Computed values

DFT (PBEsol) predicts that hafnium zirconium titanium selenide (HfZrTi2Se8) [#25] (+1% (001) biaxial strain) (remark: doubtful: the average over energy may be far from the value at the Fermi level itself, and can even change the other way) has a density of states within about 0.4 eV of the Fermi level of 0.338 states/eV per atom. DFT (PBE) gives ordered Ta0.2Nb0.8C [#166] (shear strain of +1.5% between the [11-20] and [0001] directions) a mean distance to the nearest neighbour of 2.224 Å, a shortest distance from C to its first shell of neighbours of 2.219 Å and a longest distance from C to its first shell of neighbours of 2.269 Å. Experiment gives Ta2O5 (phase not stated) at ambient pressure a band gap of 4.2 eV (300 K). HSE06@PBE predicts that B-tantala [#15] (at 4 GPa) has a calculated band gap of 5.10 eV. DFT (PBEsol) gives magnesium aluminum nitride (Mg3Al2N4) [#15] (-1.2% [100] uniaxial strain) a calculated band gap of 2.79 eV. SevenNet-0 (machine-learned potential) gives ordered Sc0.5In0.5N [#123] (at 4.5 GPa) a volume of 12.0 Å³ per atom. DFT (PBEsol) predicts that Sn2SiGeSe8 [#2] (at 1 GPa) has a lattice constant a of 6.367 Å, a lattice constant b of 6.420 Å, a lattice constant c of 7.056 Å, a density of 5.614 g/cm³, a mean distance to the nearest neighbour of 2.517 Å and a shortest distance from Se to its first shell of neighbours of 2.361 Å. DFT (PBE) predicts that Al2GaPAs2 [Immm] (at 2 GPa) has a calculated band gap of 0.00 eV. DFT (PBEsol) predicts that Ru9Pt [P-6m2] (-0.5% biaxial strain in the (10-10) plane) has a volume of 13.4 Å³ per atom.